Compound	Case	Method	Remark	Result
non-crystalline In–Ga–Zn oxide with [In]:[Ga]:[Zn] = 3:2:1	O atom (bonded to 1 In, 1 Ga and 1 Zn; 3.24 Å from the defect) at an O vacancy holding one H (charge +1; as H on metal; the missing O was bonded to 1 In, 2 Ga and 1 Zn; nearest metals Ga at 1.8 Å, In at 2.0 Å, Ga at 2.6 Å, Zn at 3.1 Å and Ga at 3.2 Å)	LAK on r2SCAN geometries	such values missed their lab check; a learned potential made the glass; the sign means little, as η is near 1	C_Q(¹⁷O) 4.14 MHz
amorphous In-Ga-Zn oxide (In:Ga:Zn = 1:3:2)	O atom (bonded to 1 In and 2 Ga at 1.83 to 2.09 Å), defect-free, quenched sample 6	r2SCAN with semicore states	such values missed their lab check; a learned potential made the glass	C_Q(¹⁷O) 5.26 MHz
amorphous indium zinc oxide with an atomic In:Zn ratio of 1:1	O atom (bonded to 4 In; 2.95 Å from the defect) at interstitial H (charge -1; as H on metal; nearest metals In at 1.9 Å, Zn at 2.0 Å, In at 2.2 Å, In at 3.0 Å and In at 3.4 Å)	LAK on r2SCAN geometries	such values missed their lab check; a learned potential made the glass; usually not the lowest form at this charge; includes a lasting rearrangement of the glass	C_Q(¹⁷O) 1.78 MHz
amorphous gallium zinc oxide with an atomic Ga:Zn ratio of 1:2	O atom (bonded to 4 Zn; 2.83 Å from the defect) at an O vacancy holding one H (charge -1; as H on metal; the missing O was bonded to 1 Ga and 3 Zn; nearest metals Zn at 1.3 Å, Ga at 1.7 Å, Zn at 2.0 Å, Zn at 2.1 Å and Zn at 3.2 Å)	DFT-r2SCAN	such values missed their lab check; a learned potential made the glass; it may ionize in a larger cell; metals trap two of the electrons, and in HSE06 such forms are almost never as stable as charge +1	C_Q(¹⁷O) 3.23 MHz; EFG asymmetry parameter η 0.13
amorphous indium gallium oxide with an atomic In:Ga ratio of 1:5	O atom (bonded to 1 In and 2 Ga; 3.33 Å from the defect) at an O vacancy holding one H (charge +1; as H on metal; the missing O was bonded to 1 In and 2 Ga; nearest metals Ga at 1.7 Å, In at 2.2 Å, Ga at 2.8 Å, Ga at 3.0 Å and Ga at 3.3 Å)	LAK on r2SCAN geometries	such values missed their lab check; a learned potential made the glass; includes a lasting rearrangement of the glass	C_Q(¹⁷O) 5.69 MHz
a-Ga2O3	O atom (bonded to 2 Ga; 3.00 Å from the defect) at interstitial H (charge +1; as a hydroxyl; nearest metals Ga at 2.4 Å, Ga at 2.5 Å, Ga at 2.7 Å, Ga at 3.0 Å and Ga at 3.5 Å)	LAK on r2SCAN geometries	such values missed their lab check; a learned potential made the glass; includes a lasting rearrangement of the glass	C_Q(¹⁷O) -5.46 MHz
amorphous indium zinc oxide with an atomic In:Zn ratio of 5:1	O atom (bonded to 2 In and 2 Zn; 1.84 Å from the defect) at an O vacancy holding two H (charge +2; as one H on metal and a hydroxyl; the missing O was bonded to 2 In and 1 Zn; nearest metals Zn at 1.8 Å, In at 2.2 Å, In at 2.5 Å, In at 3.4 Å and In at 3.4 Å)	LAK on r2SCAN geometries	such values missed their lab check; a learned potential made the glass	C_Q(¹⁷O) 2.98 MHz
non-crystalline In–Ga–Zn oxide with [In]:[Ga]:[Zn] = 1:4:1	O atom (bonded to 2 In and 2 Ga; to 1 In and 2 Ga without the defect; 3.30 Å from the defect) at an O vacancy (charge 0; the missing O was bonded to 1 In and 2 Ga; nearest metals Ga at 1.8 Å, In at 1.8 Å, Ga at 2.6 Å, Ga at 3.3 Å and Ga at 3.3 Å)	LAK on r2SCAN geometries	such values missed their lab check; a learned potential made the glass	C_Q(¹⁷O) 2.77 MHz
non-crystalline In–Ga–Zn oxide with [In]:[Ga]:[Zn] = 1:2:1	O atom (bonded to 1 In, 2 Ga and 1 Zn; 3.22 Å from the defect) at an O vacancy holding two H (charge 0; as two H on metals; the missing O was bonded to 2 Ga and 1 Zn; nearest metals Ga at 1.7 Å, Zn at 2.6 Å, Ga at 2.6 Å, Ga at 3.1 Å and Ga at 3.1 Å)	LAK on r2SCAN geometries	such values missed their lab check; a learned potential made the glass; includes a lasting rearrangement of the glass; the sign means little, as η is near 1	C_Q(¹⁷O) -0.87 MHz
amorphous InGaZnO4 (cooled at 270 K/ps)	O atom (bonded to 3 Ga; 3.42 Å from the defect) at an O vacancy (charge +2; the missing O was bonded to 1 In and 2 Ga; nearest metals Ga at 2.0 Å, In at 2.1 Å, In at 2.8 Å, Ga at 3.0 Å and Ga at 3.1 Å)	HSE06 on r2SCAN geometries	such values missed their lab check; a learned potential made the glass	C_Q(¹⁷O) 6.81 MHz
amorphous In-Ga-Zn oxide (In:Ga:Zn = 3:1:1)	O atom (bonded to 3 In and 1 Zn; 2.58 Å from the defect) at an O vacancy holding one H (charge +1; as H on metal; the missing O was bonded to 4 In; nearest metals In at 2.1 Å, In at 2.2 Å, In at 2.6 Å, In at 2.6 Å and In at 3.7 Å)	LAK on r2SCAN geometries	such values missed their lab check; a learned potential made the glass	C_Q(¹⁷O) 2.54 MHz
amorphous indium gallium oxide with an atomic In:Ga ratio of 1:2	O atom (bonded to 2 In and 2 Ga; 3.68 Å from the defect) at interstitial H (charge -1; as a hydroxyl; nearest metals Ga at 2.4 Å, Ga at 2.5 Å, Ga at 2.7 Å, Ga at 2.8 Å and In at 3.2 Å)	HSE06 on r2SCAN geometries	such values missed their lab check; a learned potential made the glass; it may ionize in a larger cell; metals trap two of the electrons, and in HSE06 such forms are almost never as stable as charge +1; the sign means little, as η is near 1	C_Q(¹⁷O) 3.74 MHz
amorphous indium gallium oxide with an atomic In:Ga ratio of 2:1	O atom (bonded to 3 In and 1 Ga; 3.02 Å from the defect) at interstitial H (charge -1; as a hydroxyl; nearest metals In at 2.4 Å, In at 2.5 Å, In at 2.5 Å, In at 2.9 Å and Ga at 3.2 Å)	DFT-r2SCAN	such values missed their lab check; a learned potential made the glass; it may ionize in a larger cell; metals trap two of the electrons, and in HSE06 such forms are almost never as stable as charge +1; includes a lasting rearrangement of the glass	C_Q(¹⁷O) -2.46 MHz; EFG asymmetry parameter η 0.23
amorphous In-Ga-Zn oxide (In:Ga:Zn = 4:1:1)	O atom (neighbours Zn at 1.89 Å (which has 4 O), Zn at 1.96 Å (5 O), In at 1.98 Å (5 O); 2.5 Å from the defect) at an O vacancy with one H 3.7 Å away (charge -1; as H on metal; the missing O was bonded to 4 In; the metals nearest to the vacant site are Ga at 1.7 Å, In at 1.7 Å, In at 1.8 Å, In at 3.2 Å and Zn at 3.6 Å)	DFT-r2SCAN	such values missed their lab check; a learned potential made the glass; it may ionize in a larger cell; metals trap two of the electrons, and in HSE06 such forms are almost never as stable as charge +1	C_Q(¹⁷O) -4.74 MHz; EFG asymmetry parameter η 0.85
amorphous In-Ga-Zn oxide (In:Ga:Zn = 2:3:1)	O atom (bonded to 2 In and 1 Zn at 1.99 to 2.05 Å), defect-free, quenched sample 4	r2SCAN with semicore states	such values missed their lab check; a learned potential made the glass	C_Q(¹⁷O) 5.89 MHz
non-crystalline In–Ga–Zn oxide with [In]:[Ga]:[Zn] = 1:1:4	O atom (bonded to 1 Ga and 2 Zn; 3.26 Å from the defect) at interstitial H (charge -1; as a hydroxyl; nearest metals Ga at 2.5 Å, Zn at 2.6 Å, Zn at 2.6 Å, Zn at 2.9 Å and Ga at 2.9 Å)	LAK on r2SCAN geometries	such values missed their lab check; a learned potential made the glass; it may ionize in a larger cell; metals trap two of the electrons, and in HSE06 such forms are almost never as stable as charge +1	C_Q(¹⁷O) 4.57 MHz
amorphous In2O3	O atom (bonded to 4 In at 2.10 to 2.23 Å), defect-free, quenched sample 7	r2SCAN with semicore states	such values missed their lab check; a learned potential made the glass	C_Q(¹⁷O) 4.49 MHz
non-crystalline In–Ga–Zn oxide with [In]:[Ga]:[Zn] = 10:1:1	O atom (bonded to 3 In and 1 Zn; 2.77 Å from the defect) at interstitial H (charge -1; as H on metal; nearest metals In at 1.8 Å, Zn at 2.2 Å, In at 2.8 Å, In at 3.2 Å and In at 3.2 Å)	LAK on r2SCAN geometries	such values missed their lab check; a learned potential made the glass; usually not the lowest form at this charge; includes a lasting rearrangement of the glass	C_Q(¹⁷O) 2.29 MHz
amorphous In-Ga-Zn oxide (In:Ga:Zn = 2:1:1)	O atom (bonded to 3 In; to 3 In and 1 Ga without the defect; 3.76 Å from the defect) at an O vacancy (charge +2; the missing O was bonded to 3 In and 1 Ga; nearest metals In at 2.2 Å, In at 2.3 Å, Ga at 2.4 Å, In at 2.5 Å and In at 3.3 Å)	DFT-r2SCAN	such values missed their lab check; a learned potential made the glass	C_Q(¹⁷O) 5.25 MHz; EFG asymmetry parameter η 0.41
amorphous In-Zn oxide (In:Zn = 2:1)	O atom (bonded to 3 In and 1 Zn at 2.11 to 2.16 Å), defect-free, quenched sample 3	LAK on r2SCAN geometries	such values missed their lab check; a learned potential made the glass	C_Q(¹⁷O) -2.14 MHz
amorphous indium zinc oxide with an atomic In:Zn ratio of 1:3	O atom (neighbours Zn at 1.91 Å (which has 3 O), Zn at 1.98 Å (4 O), Zn at 2.10 Å (4 O), In at 2.36 Å (5 O); 2.61 Å from the defect) at an O vacancy (charge 0; the missing O was bonded to 2 In and 2 Zn; nearest metals Zn at 1.8 Å, In at 2.2 Å, In at 2.2 Å, Zn at 2.4 Å and Zn at 3.1 Å)	DFT-r2SCAN	such values missed their lab check; a learned potential made the glass; it may ionize in a larger cell	C_Q(¹⁷O) -2.07 MHz; EFG asymmetry parameter η 0.57
amorphous In-Zn oxide (In:Zn = 1:2)	O atom (bonded to 1 In and 3 Zn at 1.94 to 2.36 Å), defect-free, quenched sample 5	LAK on r2SCAN geometries	such values missed their lab check; a learned potential made the glass	C_Q(¹⁷O) 1.53 MHz
amorphous indium gallium oxide with an atomic In:Ga ratio of 3:1	O atom (bonded to 4 In; 3.66 Å from the defect) at interstitial H (charge -1; as a hydroxyl; nearest metals In at 2.5 Å, In at 2.6 Å, In at 2.8 Å, In at 3.0 Å and In at 3.3 Å)	HSE06 on r2SCAN geometries	such values missed their lab check; a learned potential made the glass; it may ionize in a larger cell; metals trap two of the electrons, and in HSE06 such forms are almost never as stable as charge +1	C_Q(¹⁷O) 1.01 MHz
non-crystalline In–Ga–Zn oxide with [In]:[Ga]:[Zn] = 1:3:6	O atom (bonded to 1 Ga and 2 Zn; 3.48 Å from the defect) at an O vacancy (charge 0; the missing O was bonded to 2 Ga and 2 Zn; nearest metals Ga at 1.5 Å, Zn at 1.6 Å, Zn at 2.3 Å, Ga at 2.7 Å and Ga at 3.5 Å)	DFT-r2SCAN	such values missed their lab check; a learned potential made the glass; the sign means little, as η is near 1	C_Q(¹⁷O) 4.42 MHz; EFG asymmetry parameter η 0.93